Calculated properties

Task: estimate the rVV10 result for V2HfWS8 (Pmm2).
Answer: V/N 19.2 Å³/atom

Task: estimate the PET-OMat-S+D3(BJ) (machine-learned potential) result for AlB<sub>4</sub>N<sub>5</sub> (Imm2) ((001)-plane biaxial strain: -1%).
Answer: V/N 6.6 Å³/atom

Task: estimate the r2SCAN result for In<sub>2</sub>AlP<sub>2</sub>As (Cm).
Answer: crystallographic density D<sub>x</sub> 4.405 g/cm³, avg. NN distance r<sub>NN</sub> 2.465 Å, a-axis lattice constant 21.39 Å, unit-cell edge length b 4.122 Å, lattice parameter c 7.137 Å and ∠(a, c) of the conventional cell 109.4 °

Q: What does r2SCAN give for CaLa<sub>2</sub>ZrO<sub>6</sub> (R3)?
A: The calculated band gap is 4.97 eV.

Q: What does HSE06 give for TaPd<sub>2</sub> (Immm)?
A: The calculated band gap is 0.00 eV.

Q: What does HSE06 give for AgBiF4 (P4/mmm)?
A: The calculated direct band gap is 3.860 eV.

Task: estimate the PBEsol result for Ti<sub>2</sub>AlC (R-3m) ((11-20)-plane biaxial strain: -1.5%).
Answer: wavenumber of the lowest-lying optical phonon at the Brillouin zone centre (negative if imaginary) 187.0 1/cm

Task: estimate the r2SCAN result for YTeF (Cmcm).
Answer: directionally averaged hole effective mass (harmonic mean) 0.453 mₑ, VRH shear modulus G 25.21 GPa, E<sub>Hill</sub> 64.75 GPa, highest phonon frequency at q = 0 for the cell used in the calculation 428.8 1/cm, Poisson's ratio (Hill) 0.284 and polycrystalline longitudinal sound velocity 3.994 km s⁻¹

Q: What does HSEsol give for MnCuGa (P63/mmc) (+2.4% biaxial strain in the (11-20) plane)?
A: The magnetization M is 1.34 Bohr magnetons per atom.

Task: estimate the HISS result for CoMn<sub>2</sub>Ni (P4/mmm) (same cell size and shape as CoPt<sub>2</sub>Ni) (remark: doubtful: a control may not isolate what it is meant to, or may not be quite as described).
Answer: wavenumber of the lowest-lying optical phonon at the Brillouin zone centre (negative if imaginary) 172.6 1/cm

Task: estimate the PBEsol result for BeZn<sub>3</sub>S<sub>4</sub> (R3m) (+2.4% [1-100] uniaxial strain, lateral dimensions fixed) (remark: without LO-TO splitting).
Answer: highest optical phonon frequency at Γ 583 1/cm

Q: What does vdW-DF-C09 give for KLuPo<sub>2</sub> (P6<sub>3</sub>/mmc)?
A: The V/N is 35.7 Å³/atom.